Calculated properties

Crystal; Space group; Theory; Result
Cl4ErK; C2/c; r²SCAN+rVV10; "electron mass (at 3° from c) 1.4 m_e; electron mass (at 3° from the normal to the bc plane) 8.0 m_e; electron mass (along b) 9.0 m_e"
DyGeNi; Pnma; r2SCAN; "nearest neighbours (Ni–Ge) 2.43 Å; nearest neighbours (Dy–Ni) 2.89 Å"
Na3Ag3HgF8; R-3m; r2SCAN; volume 14.7 Å³/atom
Ni5AuAl4; P4/mmm; r2SCAN; "reflectance (450 nm) 44 %; reflectance (550 nm) 48 %; reflectance (633 nm) 56 %; reflectance (650 nm) 58 %"
La3Ru2Si4; C2/m; r2SCAN; states at the Fermi level 0.59 per eV per atom
Rb2Cd2BiAs; P4mm; r²SCAN+rVV10; "energy above hull 22 meV/atom; cohesive energy 2.11 eV/atom; density 5.88 g/cm³; formation energy with spin-orbit coupling -0.454 eV/atom"
BaCo4Ge6; I-42m; r2SCAN; "mean Bader basin volume (Ba) 21.0 Å³; mean Bader basin volume (Co) 12.6 Å³; mean Bader basin volume (Ge) 17.6 Å³"
SnTeZr; I4/mmm; r2SCAN; "electrons per atom (filled shells, Te 5s) 1.7; band centre from the Fermi level (filled shells, Te 5s) -12.37 eV; electrons per atom (filled shells, Te 5p) 4.4; band centre from the Fermi level (filled shells, Te 5p) -4.07 eV"